DFT results

[harmonic transition-state theory on rev-vdW-DF2] the reaction Ru(PhEt)(chd)* → Ru(chd)* + PhEt* on Ru(10-11), PhEt: ethylbenzene, chd: 1,3-cyclohexadiene (remark: this method missed its lab check on barriers; an adsorbed state has a lower form, perhaps behind a barrier; the path may rise further; only an estimate, as no saddle converged): log10(k_f/s⁻¹) at 200 °C = 5.0, log10(k_f/s⁻¹) at 300 °C = 6.4, log10(k_f/s⁻¹) at 400 °C = 7.4